Compound  Space group  Case  Method  Remark  Result
inward diffusion of P at the W(110) surface  -  1.8 P atoms/nm², from its most stable site on the surface to that 2.15 to 4.3 Å deep  rev-vdW-DF2 + harmonic transition-state theory  not checked against measurements; the saddle leads to a state with a displaced host atom  log10 of the rate constant in s⁻¹ (200 °C) -78.4; log10 of the rate constant in s⁻¹ (300 °C) -62.6; log10 of the rate constant in s⁻¹ (400 °C) -51.5
amorphous In-Ga-Zn oxide (In:Ga:Zn = 3:1:1)  -  O atom (bonded to 3 In and 1 Ga; 3.80 Å from the defect) at interstitial H (charge -1; as H on metal; nearest metals Zn at 1.6 Å, In at 2.0 Å, In at 2.7 Å, Ga at 3.1 Å and In at 3.4 Å)  LAK on r2SCAN geometries  such values missed their lab check; a learned potential made the glass; usually not the lowest form at this charge  quadrupole coupling C_Q of ¹⁷O 2.12 MHz
clean CuO(111)  -  reaction Cu* + TiF4(g) → [1 Ti in Cu's place, with 2 F adsorbed]* + CuF2(g) at a top Cu atom (originally bonded to 3 O), A = 1.39 nm² per surface cell  RPBE//r2SCAN+rVV10  not checked against measurements; its electronic state is in doubt; r2SCAN+rVV10 distorts this crystal's cell  reaction energy of the conversion 2.30 eV
wurtzite AlN  P63mc  Pd on Al's site, net spin 2 μB at charge -1 and 1 μB at charge -2  DFT-r2SCAN  this method missed its lab check  transition level above valence band (-1/-2) 3.07 eV; transition level below conduction band (-1/-2) 1.83 eV